Calculated properties

We ran RPBE//r2SCAN+rVV10 on the reaction O-Sn(OMe)3* + H2O → O-Sn(OH)(OMe)2* + MeOH (co-reactant's ligand exchange; following O-H* + Sn(OMe)4 → O-Sn(OMe)3* + MeOH; the grafted Sn is bonded to two O and one OH of the surface) on hydroxyl-covered β-Ga2O3(010) surface bearing 5.8 terminal and 5.8 bridging OH groups nm⁻² (surface cell area 1.37 nm²) (remark: not checked against measurements) and found that its adsorption energy before reaction (negative if bound) is -0.25 eV, its overall reaction energy, from separated reactants to separated products is -0.23 eV, its reaction energy ΔE, separated reactants → adsorbed products (before desorption) is -0.27 eV and its energy of desorption of the gaseous product is 0.04 eV.

When the reaction O-H* + Ti(C5Me5)(OMe)3 → O-Ti(OMe)3* + C5Me5H (first ligand exchange) on α-cristobalite SiO2(101) at a hydroxyl coverage of 4.9 nm⁻² (one OH per silanol Si) (1.63 nm² surface cell) is calculated with HSE06-D3(BJ)//r2SCAN+rVV10 with a ωB97M-V cluster correction (remark: not checked against measurements), the reactant adsorption energy (negative if bound) is -1.34 eV, the energy of the separated products relative to the separated reactants is -0.78 eV, the ΔE (separated reactants → adsorbed products, before desorption) is -0.84 eV and the volatile by-product desorption energy is 0.05 eV.

When the reaction AlMe2(OiPr) → AlMe(OiPr)* + Me* (dissociative adsorption) on unpassivated Al(111) surface (surface cell area 1.10 nm²) is calculated with RPBE//r2SCAN+rVV10 (remark: not checked against measurements), the adsorption energy before reaction (negative if bound) is -0.33 eV, the E_rxn (product vs. separated reactants) is 0.18 eV and the reaction energy for the lowest-energy site found, from separated reactants to product is -0.08 eV.

We ran HSE06-D3(BJ)//r2SCAN+rVV10 on the reaction O-H* + VCl4 → O-VCl3* + HCl (first ligand exchange) on hydroxylated (0001) surface of α-Al2O3 with a bridging OH density of 15.3 nm⁻² (surface cell area 1.37 nm²) (remark: not checked against measurements; other bonds change too) and found that its adsorption energy before reaction (negative if bound) is -2.07 eV, its overall reaction energy, from separated reactants to separated products is -1.10 eV, its reaction energy ΔE, separated reactants → adsorbed products (before desorption) is -1.61 eV and its energy of desorption of the gaseous product is 0.51 eV.

We ran ωB97M-V//r2SCAN+rVV10 on the reaction SiH3CH3(g) + H* → SiH2CH3* + H2(g) (exchange with a surface group; the two bonds swap partners) at a surface Si atom on hydrogen-passivated silicon (111) surface (surface cell area 1.15 nm²) (remark: not checked against measurements) and found that its adsorption energy before reaction (negative if bound) is -0.22 eV, its overall reaction energy, from separated reactants to separated products is -0.16 eV, its reaction energy ΔE, separated reactants → adsorbed products (before desorption) is -0.20 eV and its energy of desorption of the gaseous product is 0.04 eV.

When the etch step *Al + *NH2 + HF(g) → *Al-F + NH3(g) (HF turning NH2 into NH3; once the site has reacted with 1 HF) on AlN(10-10), with one F on each top Al and one H on each top N (0.93 nm² cell) is calculated with rev-vdW-DF2//r2SCAN+rVV10 (remark: not checked against measurements), the reactant adsorption energy (negative if bound) is -0.50 eV, the energy of the separated products relative to the separated reactants is -0.92 eV, the energy of the adsorbed products relative to the separated reactants is -2.07 eV and the desorption energy E_des of the volatile product is 1.15 eV.

We ran HSE06-D3(BJ)//r2SCAN+rVV10 on the reaction O-Ti(OtBu)3* + H2O → O-Ti(OH)(OtBu)2* + tBuOH (co-reactant's ligand exchange; following O-H* + Ti(OtBu)4 → O-Ti(OtBu)3* + tBuOH; the grafted Ti is bonded to one O and one OH of the surface) on hydroxylated anatase TiO2(001) with 4.7 terminal OH/nm² (surface cell area 1.28 nm²) (remark: not checked against measurements) and found that its adsorption energy before reaction (negative if bound) is -0.61 eV, its overall reaction energy, from separated reactants to separated products is 0.46 eV, its E(separated products, best site found) − E(separated reactants) is 0.18 eV, its reaction energy ΔE, separated reactants → adsorbed products (before desorption) is -0.17 eV and its energy of desorption of the gaseous product is 0.62 eV.

When the etch step CH2F2(g) → CH2F (on 1 O) + F (on 1 W) (CH2F2 breaking its C-F bond) on clean monoclinic WO3(001) surface (surface unit cell of 1.08 nm²) is calculated with r2SCAN+rVV10 (remark: not checked against measurements), the adsorption energy before reaction (negative if bound) is -0.64 eV and the product energy with respect to the separated reactants is -0.64 eV.

We ran HSE06-D3(BJ)//r2SCAN+rVV10 on the reaction Cr(CO)6 → Cr(CO)5* + CO (neutral ligand's displacement) on β-Si3N4(0001) with 6.0 NH2 and 6.0 NH per nm² (1.50 nm² cell) (remark: not checked against measurements) and found that its adsorption energy before reaction (negative if bound) is -0.48 eV, its overall reaction energy, from separated reactants to separated products is 0.19 eV, its reaction energy ΔE, separated reactants → adsorbed products (before desorption) is 0.12 eV and its energy of desorption of the gaseous product is 0.07 eV.

We ran HSE06-D3(BJ)//r2SCAN+rVV10 on the etch step *Zr + *OH + HBr(g) → *Zr-Br + H2O(g) (HBr turning OH into H2O; once the site has reacted with 1 HBr) on bare monoclinic ZrO2(001) (1.07 nm² cell) (remark: not checked against measurements; the surface is metastable, as it has a lower form) and found that its reactant adsorption energy (negative if bound) is -0.55 eV.

When the reaction AsH3(g) + CH3* → AsH2* + CH4(g) (exchange with a surface group; the molecule's H atom bonds to the surface group's C atom, and the rest of the molecule stays on the surface) at a surface Ga atom on otherwise bare GaP(001)-(2×4) with surface heterodimers (H bonded to a neighbouring P, A = 2.36 nm² per cell) is calculated with ωB97M-V//r2SCAN+rVV10 (remark: not checked against measurements), the adsorption energy before reaction (negative if bound) is -0.54 eV, the overall reaction energy, from separated reactants to separated products is -0.62 eV, the reaction energy ΔE, separated reactants → adsorbed products (before desorption) is -0.77 eV and the energy of desorption of the gaseous product is 0.15 eV.

When the reaction PH3(g) + Cl* → PH2* + HCl(g) (exchange with a surface group; the two bonds swap partners) at a surface Ge atom on Cl-terminated Ge(001)-(2×1) (surface cell area 2.56 nm²) is calculated with HSE06-D3(BJ)//r2SCAN+rVV10 (remark: not checked against measurements), the adsorption energy before reaction (negative if bound) is -0.19 eV, the overall reaction energy, from separated reactants to separated products is 0.03 eV, the reaction energy ΔE, separated reactants → adsorbed products (before desorption) is -0.06 eV and the energy of desorption of the gaseous product is 0.08 eV.